BeP2 (C2/c), electrons / HSE06+SOC / thermoelectric power (TEP) at room temperature with doping of 1e+18 per cubic centimetre -527 μV/K / thermoelectric power (TEP) at room temperature with doping of 1e+19 per cubic centimetre -331 μV/K / thermoelectric power (TEP) at room temperature with doping of 1e+20 per cubic centimetre -149 μV/K / thermoelectric power (TEP) at room temperature with doping of 1e+21 per cubic centimetre -50 μV/K
ZrGeTe4 (Cmc21), electrons / r2SCAN+SOC (remark: The undoped crystal's own electrons and holes change the coefficient by 10 μV/K or more up to 10¹⁹ per cm³ at 600 K and up to 10¹⁹ at 900 K, and the second set's often at heavier doping and lower temperature too. Those values hang on the gap, and on giving electrons and holes the same relaxation time. r2SCAN usually makes a gap too narrow. HSE06 gives these bands a gap of 0.62 eV) / thermoelectric power (TEP) at room temperature with doping of 1e+18 per cubic centimetre -456 μV/K / thermoelectric power (TEP) at room temperature with doping of 1e+19 per cubic centimetre -264 μV/K / thermoelectric power (TEP) at room temperature with doping of 1e+20 per cubic centimetre -117 μV/K / thermoelectric power (TEP) at room temperature with doping of 1e+21 per cubic centimetre -30 μV/K
V2MoO8 (Cmm2), electrons / HSE06+SOC / thermoelectric power (TEP) at room temperature with doping of 1e+18 per cubic centimetre -550 μV/K / thermoelectric power (TEP) at room temperature with doping of 1e+19 per cubic centimetre -354 μV/K / thermoelectric power (TEP) at room temperature with doping of 1e+20 per cubic centimetre -175 μV/K / thermoelectric power (TEP) at room temperature with doping of 1e+21 per cubic centimetre -69 μV/K
In₄SeS₅ (Pmmn, orthorhombic), n-type carriers / r2SCAN+SOC (remark: The undoped crystal's own electrons and holes change the coefficient by 10 μV/K or more up to 10¹⁸ per cm³ at 900 K, and the second set's often at heavier doping and lower temperature too. Those values hang on the gap, and on giving electrons and holes the same relaxation time. r2SCAN usually makes a gap too narrow. HSE06 gives these bands a gap of 1.27 eV) / thermoelectric power (TEP) at room temperature with doping of 1e+18 per cubic centimetre -248 μV/K / thermoelectric power (TEP) at room temperature with doping of 1e+19 per cubic centimetre -92 μV/K / thermoelectric power (TEP) at room temperature with doping of 1e+20 per cubic centimetre -26 μV/K
Ca₄LaO₁₀B₃ (Cm, monoclinic), n-type carriers / HSE06+SOC / thermoelectric power (TEP) at room temperature with doping of 1e+18 per cubic centimetre -443 μV/K / thermoelectric power (TEP) at room temperature with doping of 1e+19 per cubic centimetre -253 μV/K / thermoelectric power (TEP) at room temperature with doping of 1e+20 per cubic centimetre -125 μV/K / thermoelectric power (TEP) at room temperature with doping of 1e+21 per cubic centimetre -33 μV/K
Ag₄CaF₆ (P1, triclinic), n-type carriers / r2SCAN+SOC (remark: The undoped crystal's own electrons and holes change the coefficient by 10 μV/K or more up to 10¹⁸ per cm³ at 900 K, and the second set's often at heavier doping and lower temperature too. Those values hang on the gap, and on giving electrons and holes the same relaxation time. r2SCAN usually makes a gap too narrow. HSE06 gives these bands a gap of 2.35 eV) / thermoelectric power (TEP) at room temperature with doping of 1e+18 per cubic centimetre -422 μV/K / thermoelectric power (TEP) at room temperature with doping of 1e+19 per cubic centimetre -230 μV/K / thermoelectric power (TEP) at room temperature with doping of 1e+20 per cubic centimetre -78 μV/K
Ag₂TeS₃ (Cc, monoclinic), hole transport / HSE06+SOC / thermoelectric power (TEP) at room temperature with doping of 1e+18 per cubic centimetre 609 μV/K / thermoelectric power (TEP) at room temperature with doping of 1e+19 per cubic centimetre 411 μV/K / thermoelectric power (TEP) at room temperature with doping of 1e+20 per cubic centimetre 222 μV/K / thermoelectric power (TEP) at room temperature with doping of 1e+21 per cubic centimetre 86 μV/K
2H-MoSe2 (P63/mmc), holes / HSE06+SOC / thermoelectric power (TEP) at room temperature with doping of 1e+18 per cubic centimetre 468 μV/K / thermoelectric power (TEP) at room temperature with doping of 1e+19 per cubic centimetre 273 μV/K / thermoelectric power (TEP) at room temperature with doping of 1e+20 per cubic centimetre 113 μV/K / thermoelectric power (TEP) at room temperature with doping of 1e+21 per cubic centimetre 44 μV/K
AlGeTe (R-3m, rhombohedral), n-type carriers / r2SCAN+SOC (remark: The undoped crystal's own electrons and holes change the coefficient by 10 μV/K or more up to 10¹⁸ per cm³ at 900 K, and the second set's often at heavier doping and lower temperature too. Those values hang on the gap, and on giving electrons and holes the same relaxation time. r2SCAN usually makes a gap too narrow. HSE06 gives these bands a gap of 1.20 eV) / thermoelectric power (TEP) at room temperature with doping of 1e+18 per cubic centimetre -250 μV/K / thermoelectric power (TEP) at room temperature with doping of 1e+19 per cubic centimetre -117 μV/K / thermoelectric power (TEP) at room temperature with doping of 1e+20 per cubic centimetre -80 μV/K / thermoelectric power (TEP) at room temperature with doping of 1e+21 per cubic centimetre -35 μV/K
Li₃BN₂ (P4₂/mnm, tetragonal), n-type carriers / r2SCAN+SOC / thermoelectric power (TEP) at room temperature with doping of 1e+18 per cubic centimetre -557 μV/K / thermoelectric power (TEP) at room temperature with doping of 1e+19 per cubic centimetre -360 μV/K / thermoelectric power (TEP) at room temperature with doping of 1e+20 per cubic centimetre -173 μV/K / thermoelectric power (TEP) at room temperature with doping of 1e+21 per cubic centimetre -48 μV/K
RuSbS (P2₁/c, monoclinic), n-type carriers / r2SCAN+SOC (remark: The undoped crystal's own electrons and holes change the coefficient by 10 μV/K or more up to 10¹⁹ per cm³ at 900 K, and the second set's often at heavier doping and lower temperature too. Those values hang on the gap, and on giving electrons and holes the same relaxation time. r2SCAN usually makes a gap too narrow. HSE06 gives these bands a gap of 1.49 eV) / thermoelectric power (TEP) at room temperature with doping of 1e+18 per cubic centimetre -594 μV/K / thermoelectric power (TEP) at room temperature with doping of 1e+19 per cubic centimetre -398 μV/K / thermoelectric power (TEP) at room temperature with doping of 1e+20 per cubic centimetre -218 μV/K / thermoelectric power (TEP) at room temperature with doping of 1e+21 per cubic centimetre -119 μV/K
Na₃BS₃ (C2/c, monoclinic), n-type carriers / HSE06+SOC / thermoelectric power (TEP) at room temperature with doping of 1e+18 per cubic centimetre -622 μV/K / thermoelectric power (TEP) at room temperature with doping of 1e+19 per cubic centimetre -425 μV/K / thermoelectric power (TEP) at room temperature with doping of 1e+20 per cubic centimetre -236 μV/K / thermoelectric power (TEP) at room temperature with doping of 1e+21 per cubic centimetre -94 μV/K
wurtzstannite ZnCu₂SiSe₄, hole transport / r2SCAN+SOC (remark: The undoped crystal's own electrons and holes change the coefficient by 10 μV/K or more up to 10¹⁸ per cm³ at 900 K, and the second set's often at heavier doping and lower temperature too. Those values hang on the gap, and on giving electrons and holes the same relaxation time. r2SCAN usually makes a gap too narrow. HSE06 gives these bands a gap of 1.64 eV) / thermoelectric power (TEP) at room temperature with doping of 1e+18 per cubic centimetre 473 μV/K / thermoelectric power (TEP) at room temperature with doping of 1e+19 per cubic centimetre 280 μV/K / thermoelectric power (TEP) at room temperature with doping of 1e+20 per cubic centimetre 120 μV/K / thermoelectric power (TEP) at room temperature with doping of 1e+21 per cubic centimetre 55 μV/K
Sr₃BN₃ (P4/mmm, tetragonal), n-type carriers / r2SCAN+SOC (remark: The undoped crystal's own electrons and holes change the coefficient by 10 μV/K or more up to 10¹⁸ per cm³ at 900 K, and the second set's often at heavier doping and lower temperature too. Those values hang on the gap, and on giving electrons and holes the same relaxation time. r2SCAN usually makes a gap too narrow. HSE06 gives these bands a gap of 1.30 eV) / thermoelectric power (TEP) at room temperature with doping of 1e+18 per cubic centimetre -360 μV/K / thermoelectric power (TEP) at room temperature with doping of 1e+19 per cubic centimetre -174 μV/K / thermoelectric power (TEP) at room temperature with doping of 1e+20 per cubic centimetre -51 μV/K
cubic YNaK₂F₆, hole transport / HSE06+SOC (remark: The holes are so heavy that they may hop rather than move in bands, which the calculation assumes) / thermoelectric power (TEP) at room temperature with doping of 1e+18 per cubic centimetre 828 μV/K / thermoelectric power (TEP) at room temperature with doping of 1e+19 per cubic centimetre 630 μV/K / thermoelectric power (TEP) at room temperature with doping of 1e+20 per cubic centimetre 431 μV/K / thermoelectric power (TEP) at room temperature with doping of 1e+21 per cubic centimetre 232 μV/K
Sr3In5 (Cmcm), holes / HSE06+SOC / thermoelectric power (TEP) at room temperature with doping of 1e+18 per cubic centimetre 5 μV/K / thermoelectric power (TEP) at room temperature with doping of 1e+19 per cubic centimetre 5 μV/K / thermoelectric power (TEP) at room temperature with doping of 1e+20 per cubic centimetre 4 μV/K / thermoelectric power (TEP) at room temperature with doping of 1e+21 per cubic centimetre 2 μV/K